Calculated properties

| Formula | Symmetry | Case | Theory | Remark | dNN(H–B) [Å] | dNN(H–As) [Å] | Interatomic distance r between H and its 2nd–4th closest As atoms [Å] |
|---|---|---|---|---|---|---|---|
| cubic BAs | F-43m, No. 216 | interstitial H, neutral charge state with 1 unpaired electron | DFT-PBEsol | from a small supercell, whose images affect the defect strongly | 1.22 | 1.73 | 2.56 |